Computed values

compound, case, method, remark, result
clean monoclinic HfO2(-111) surface, "F atom (bonded to 3 Hf of the surface) of reacted F2 (split into 2 × F (on Hf)), θ = 0.76 nm⁻²", HSE06 ΔSCF on r²SCAN+rVV10 geometries, "its lab check passed, but had no case like this; other products may be lower", "core-level F 1s binding energy (from the vacuum level of the adsorbate-free surface, calibrated to one measured line) 689.19 eV"
bare (0001)-oriented ruthenium surface, "F atom (in F5Mo; bonded to Mo) of the adsorbed product of the step MoF6 → MoF5* + F*, θ = 0.99 nm⁻²", RPBE ΔSCF on r²SCAN+rVV10 geometries, "its lab check passed, but had no case like this; the product may have lower forms", "core-level F 1s binding energy (from the Fermi level, calibrated to one measured line) 683.92 eV"
bare (110)-oriented molybdenum surface, "F atom (in F4W; bonded to W, and to Mo of the surface; one of 3 alike) of the adsorbed product of the step WF5* → WF4* + F* (earlier: WF6 dissociates at its bond to F), θ = 0.89 nm⁻²", RPBE ΔSCF on r²SCAN+rVV10 geometries, "its lab check passed, but had no case like this; the product may have lower forms", "core-level F 1s binding energy (from the Fermi level, calibrated to one measured line) 684.81 eV"
(101) surface of α-cristobalite SiO2 with Si-CH3 groups at a coverage of 4.9 nm⁻², "F atom (bonded to Si of the surface) of reacted F2 (split into CH3F (with CH3 from the slab, with no bond to the surface) and F (on Si)), θ = 0.61 nm⁻²", r²SCAN ΔSCF on r²SCAN+rVV10 geometries, "its lab check passed, but had no case like this; other products may be lower", "core-level F 1s binding energy (from the vacuum level of the adsorbate-free surface, calibrated to one measured line) 691.68 eV"
"(2×1)-reconstructed Si(100) surface with one Si–OH and one Si–H per dimer, all Si–OH on the same side of the row", "F atom (bonded to Hf; one of 4 alike) of intact adsorbed HfF4, θ = 0.85 nm⁻²", r²SCAN ΔSCF on r²SCAN+rVV10 geometries, "its lab check passed, but had no case like this", "core-level F 1s binding energy (from the vacuum level of the adsorbate-free surface, calibrated to one measured line) 689.41 eV"
β-Si3N4(0001) surface with 6.0 NH2 and 6.0 NH groups per nm², "F atom (bonded to Si of the surface; accepting an H bond from N) of reacted MoF6 (split into F5H2MoN (with NH2 from the slab, with no bond to the surface) and F (on Si)), θ = 0.67 nm⁻²", PBEsol ΔSCF on r²SCAN+rVV10 geometries, "its lab check passed, but had no case like this; other products may be lower", "core-level F 1s binding energy (from the vacuum level of the adsorbate-free surface, calibrated to one measured line) 689.66 eV"
bare (111)-oriented iridium surface, "F atom (bonded to Ti, and to Ir of the surface; one of 2 alike) of intact adsorbed TiF4, θ = 0.98 nm⁻²", r²SCAN ΔSCF on r²SCAN+rVV10 geometries, "its lab check passed, but had no case like this", "core-level F 1s binding energy (from the Fermi level, calibrated to one measured line) 683.39 eV"
bare alpha-Al2O3 (0001), "F atom (bonded to Xe, and to Al of the surface) of intact adsorbed XeF2, θ = 0.73 nm⁻²", HSE06 ΔSCF on r²SCAN+rVV10 geometries, "its lab check passed, but had no case like this; at best metastable, as a reacted form is lower; less sure, as electrons probably drifted into a level that the hole pulls down", "core-level F 1s binding energy (from the vacuum level of the adsorbate-free surface, calibrated to one measured line) 690.95 eV"